With r2SCAN+rVV10, we obtain for disilazane adsorbed on bare Cu(111) (coverage 1.14 × 10¹⁴ cm⁻², molecular state) a shortest bond length between an Si atom of the adsorbate and an Cu atom of the surface of 2.36 Å, a shortest bond length between an N atom of the adsorbate and an Cu atom of the surface of 2.27 Å, a shortest bond length between an H atom of the adsorbate and an Cu atom of the surface of 1.63 Å, a largest-magnitude change in Si-H bond length on adsorption (signed) of 0.172 Å and a largest-magnitude change in Si-N bond length on adsorption (signed) of 0.042 Å.